Task: estimate the HISS result for a Se vacancy with added NH near the interface of amorphous HfO2 on monolayer WSe2 (at a depth of 1.6 Å in single-layer WSe2 from interface 1) (remark: one site in one model; the passivant doesn't stay bonded at the defect; the same calculation in HSE06 missed its lab check).
Answer: 0/-2 transition energy above the valence-band top of single-layer WSe2 1.79 eV